Simulation summary

Formula & Symmetry & Theory & Calculated smallest direct gap [eV] & Hole mass (harmonic mean over directions) [m_e] \\
\hline
Si$_{2}$HCl$_{5}$ & #14 & HSE06+D3(BJ) & 6.064 & 2.878 \\